DFT results

SrCaGe(100) on a rhombohedral Al2O3(01-12) substrate, coincidence cell 2 by r2SCAN+rVV10 with HSE06 band edges → valence band step from the substrate to the film 4.46 eV, conduction band step from the substrate to the film -2.88 eV
ZnV2O6(201) on a LiCl(100) substrate, coincidence cell 2 by r2SCAN+rVV10 with HSE06 band edges → valence band step from the substrate to the film -0.781 eV, conduction band step from the substrate to the film -5.09 eV
OsP2(101) on a CsCl(100) substrate by r2SCAN+rVV10 with HSE06 band edges → valence band step from the substrate to the film 3.37 eV, conduction band step from the substrate to the film -1.84 eV
FeAs2(101) on a Ba2ZnO3(001) substrate, coincidence cell 2 by r2SCAN+rVV10 with HSE06 band edges → valence band step from the substrate to the film 2.34 eV, conduction band step from the substrate to the film -0.808 eV
YVO4(100) on a NbO2(100) substrate by r2SCAN+rVV10 with HSE06 band edges → valence band step from the substrate to the film -3.08 eV, conduction band step from the substrate to the film -0.143 eV
F-43m GaP(110) on Fm-3m Na2O(110) by r2SCAN+rVV10 with HSE06 band edges → valence band step from the substrate to the film 2.56 eV, conduction band step from the substrate to the film 1.18 eV
CsF(100) on an Ag2BaGeS4(001) substrate by r2SCAN+rVV10 with HSE06 band edges → valence band step from the substrate to the film -2.60 eV, conduction band step from the substrate to the film 3.11 eV
InTaO4(010) on a Sr2Ge(100) substrate by r2SCAN+rVV10 with HSE06 band edges → valence band step from the substrate to the film -3.82 eV, conduction band step from the substrate to the film 0.757 eV
AlN(10-10) on a BeSiN2(010) substrate by r2SCAN+rVV10 with HSE06 band edges → valence band step from the substrate to the film 0.0145 eV, conduction band step from the substrate to the film -0.844 eV
P213 ZrOS(110) on P-4m2 InGaAs2(112) [zincblende (110)] by r2SCAN+rVV10 with HSE06 band edges → valence band step from the substrate to the film -2.14 eV, conduction band step from the substrate to the film 0.784 eV
NaMgF3(101) on a RbBr(100) substrate by r2SCAN+rVV10 with HSE06 band edges → valence band step from the substrate to the film -3.14 eV, conduction band step from the substrate to the film 1.11 eV
LiOH(001) on a WO3(001) substrate by r2SCAN+rVV10 with HSE06 band edges → valence band step from the substrate to the film 0.932 eV, conduction band step from the substrate to the film 5.45 eV
rhombohedral LaAlO3(10-14) on a La2Si2O7(011) substrate by r2SCAN+rVV10 with HSE06 band edges → valence band step from the substrate to the film -0.175 eV, conduction band step from the substrate to the film -1.88 eV
Pr2O2Se(01-11) on a monoclinic BiVO4(11-1) substrate by r2SCAN+rVV10 with HSE06 band edges (remark: 4f levels left out) → valence band step from the substrate to the film 1.83 eV, conduction band step from the substrate to the film 1.69 eV
Ge4As2Te7(0001) on a BaSnO3(100) substrate by r2SCAN+rVV10 with HSE06 band edges → valence band step from the substrate to the film 1.82 eV, conduction band step from the substrate to the film -0.595 eV
HfS3(001) on a Pb3O4(100) substrate by r2SCAN+rVV10 with HSE06 band edges → valence band step from the substrate to the film 0.000180 eV, conduction band step from the substrate to the film 0.196 eV
Fm-3m CaSe(100) on P4/nmm LaCuOSe(100) by r2SCAN+rVV10 with HSE06 band edges → valence band step from the substrate to the film -0.00814 eV, conduction band step from the substrate to the film 0.214 eV
AlGaN2(100) [wurtzite (11-20)] on a GaAs(110) substrate by r2SCAN+rVV10 with HSE06 band edges → valence band step from the substrate to the film -2.06 eV, conduction band step from the substrate to the film 1.02 eV
BeTe(111)B on a BaO2H2(001) substrate by r2SCAN+rVV10 with HSE06 band edges → valence band step from the substrate to the film 3.33 eV, conduction band step from the substrate to the film -0.760 eV
Tl2PtCl6(110) on a GaAs(110) substrate by r2SCAN+rVV10 with HSE06 band edges → valence band step from the substrate to the film -1.72 eV, conduction band step from the substrate to the film -0.467 eV
MgO(100) on a SrBi2O4(100) substrate by r2SCAN+rVV10 with HSE06 band edges → valence band step from the substrate to the film -0.536 eV, conduction band step from the substrate to the film 2.62 eV
Sc2Se3(001) on an Y2SiO5(20-1) substrate by r2SCAN+rVV10 with HSE06 band edges → valence band step from the substrate to the film 3.12 eV, conduction band step from the substrate to the film -2.19 eV
InSbS3(001) on a Na2S(111) substrate by r2SCAN+rVV10 with HSE06 band edges → valence band step from the substrate to the film -0.234 eV, conduction band step from the substrate to the film -1.67 eV
IrF3(01-12) on an InTaO4(010) substrate by r2SCAN+rVV10 with HSE06 band edges → valence band step from the substrate to the film 1.20 eV, conduction band step from the substrate to the film -0.927 eV